DFT results

At the MACE-MPA-0 (machine-learned potential) level, FeMn$_6$Pd (Pmm2, no. 25) shows a lowest q = 0 optical phonon frequency ν$_{opt}$ (minus sign if imaginary) of 72.57 1/cm. At the LDA level, Cs$_3$FS (Pm-3m, no. 221) shows a lowest q = 0 optical phonon frequency ν$_{opt}$ (minus sign if imaginary) of 12.64 1/cm. According to PET-MAD-S 1.6 (machine-learned potential), BiBr$_6$CdCs (P-31c, no. 163) has a lowest q = 0 optical phonon frequency ν$_{opt}$ (minus sign if imaginary) of 14.85 1/cm. According to PBEsol, CuNi$_3$Ru$_4$ (P2/m, no. 10) has a lowest q = 0 optical phonon frequency ν$_{opt}$ (minus sign if imaginary) of 92.70 1/cm. According to MACE-MPA-0 (machine-learned potential), Co$_4$Fe$_3$Pd$_3$ (P3m1, no. 156) has a lowest q = 0 optical phonon frequency ν$_{opt}$ (minus sign if imaginary) of 30.33 1/cm. At the PET-OMAD-S+D3(BJ) (machine-learned potential) level, In$_4$Te$_4$Zr (P-1, no. 2) shows a lowest q = 0 optical phonon frequency ν$_{opt}$ (minus sign if imaginary) of 17.81 1/cm. According to PET-OMat-S (machine-learned potential), Ni2PdIn2 (P3m1) has a lowest q = 0 optical phonon frequency ν$_{opt}$ (minus sign if imaginary) of 55.20 1/cm. At the r2SCAN+D3(BJ) level, C$_{14}$H$_{14}$N$_4$O$_4$ (P-1, no. 2) (at 1 GPa) shows a lowest q = 0 optical phonon frequency ν$_{opt}$ (minus sign if imaginary) of 77.99 1/cm. At the EAM (force field) level, NiPd$_3$ (P4/nmm, no. 129) shows a lowest q = 0 optical phonon frequency ν$_{opt}$ (minus sign if imaginary) of 55.20 1/cm. According to PBEsol, Mg$_2$PbSe$_4$Sn (P2/m, no. 10) has a lowest q = 0 optical phonon frequency ν$_{opt}$ (minus sign if imaginary) of 47.01 1/cm. At the rev-vdW-DF2 level, HfI$_6$Ru (P-31m, no. 162) shows a lowest q = 0 optical phonon frequency ν$_{opt}$ (minus sign if imaginary) of -48.42 1/cm. At the PBEsol level, BiFeO$_6$SrTi (R3, no. 146) (remark: not the ground state) shows a lowest q = 0 optical phonon frequency ν$_{opt}$ (minus sign if imaginary) of 99.25 1/cm. According to PBEsol, Br$_2$CaClCs (Cmcm, no. 63) has a lowest q = 0 optical phonon frequency ν$_{opt}$ (minus sign if imaginary) of 40.25 1/cm. According to r2SCAN, C4H10Cl2N6O4Zn (P21/c) (at 8 GPa) has a lowest q = 0 optical phonon frequency ν$_{opt}$ (minus sign if imaginary) of 60.33 1/cm, a relative permittivity ε$_r$ (electronic contribution, averaged over directions) of 3.075 and a long-wavelength index of refraction (isotropic average) of 1.754. According to PBEsol, AuIn$_5$La (P4/mmm, no. 123) has a lowest q = 0 optical phonon frequency ν$_{opt}$ (minus sign if imaginary) of 57.52 1/cm. According to rVV10, C$_4$Te$_6$ (P2$_1$/c, no. 14) (at 4 GPa) has a lowest q = 0 optical phonon frequency ν$_{opt}$ (minus sign if imaginary) of 32.52 1/cm. According to HSE06, AlBa$_2$Zn (Imm2, no. 44) has a lowest q = 0 optical phonon frequency ν$_{opt}$ (minus sign if imaginary) of 46.87 1/cm. According to vdW-DF-cx, SnTa (P6$_3$/mmc, no. 194) has a lowest q = 0 optical phonon frequency ν$_{opt}$ (minus sign if imaginary) of -48.44 1/cm. According to PET-MAD-S 1.6 (machine-learned potential), NaSnAs (P63mc) has a lowest q = 0 optical phonon frequency ν$_{opt}$ (minus sign if imaginary) of 41.67 1/cm. At the r2SCAN level, As$_2$Mg$_4$PRb (P4/mmm, no. 123) shows a lowest q = 0 optical phonon frequency ν$_{opt}$ (minus sign if imaginary) of 42.75 1/cm. According to MACE-MPA-0 (machine-learned potential), HfMo7 (P4/mmm) has a lowest q = 0 optical phonon frequency ν$_{opt}$ (minus sign if imaginary) of 128.9 1/cm. At the PBEsol level, Li$_3$MgPt$_4$Zn$_4$ (Cm, no. 8) shows a lowest q = 0 optical phonon frequency ν$_{opt}$ (minus sign if imaginary) of 66.18 1/cm. At the PET-OMat-S (machine-learned potential) level, Hf$_3$Sb$_2$Sc (P-4m2, no. 115) shows a lowest q = 0 optical phonon frequency ν$_{opt}$ (minus sign if imaginary) of 49.53 1/cm. At the PET-OMat-S (machine-learned potential) level, CoSe$_8$Ti$_4$ (C2/m, no. 12) shows a lowest q = 0 optical phonon frequency ν$_{opt}$ (minus sign if imaginary) of 104.6 1/cm. At the SevenNet-l3i5 (machine-learned potential) level, La$_2$Se$_7$Zr$_2$ (Fd-3m, no. 227) shows a lowest q = 0 optical phonon frequency ν$_{opt}$ (minus sign if imaginary) of 19.49 1/cm. At the PBEsol level, cubic perovskite Cl$_3$CsHg shows a lowest q = 0 optical phonon frequency ν$_{opt}$ (minus sign if imaginary) of 36.41 1/cm. According to PET-MAD-S 1.6 (machine-learned potential), AgAu$_4$Pd (C2/m, no. 12) has a lowest q = 0 optical phonon frequency ν$_{opt}$ (minus sign if imaginary) of 64.17 1/cm. According to PET-MAD-S 1.6 (machine-learned potential), AgPt$_6$Ti (P4/mmm, no. 123) has a lowest q = 0 optical phonon frequency ν$_{opt}$ (minus sign if imaginary) of 74.00 1/cm. At the MACE-MPA-0 (machine-learned potential) level, Lu$_2$Mg$_2$O$_5$ (P6$_3$/mmc, no. 194) shows a lowest q = 0 optical phonon frequency ν$_{opt}$ (minus sign if imaginary) of 36.18 1/cm. At the MACE-MPA-0 (machine-learned potential) level, AsGaIn$_4$N$_4$ (I-4m2, no. 119) shows a lowest q = 0 optical phonon frequency ν$_{opt}$ (minus sign if imaginary) of 36.13 1/cm. At the PET-OMAD-S (machine-learned potential) level, AuC$_2$HgTi$_4$ (P-6m2, no. 187) shows a lowest q = 0 optical phonon frequency ν$_{opt}$ (minus sign if imaginary) of 52.99 1/cm. According to rVV10, C$_{18}$H$_{12}$AgS$_{12}$ (P-1, no. 2) has a lowest q = 0 optical phonon frequency ν$_{opt}$ (minus sign if imaginary) of 42.81 1/cm.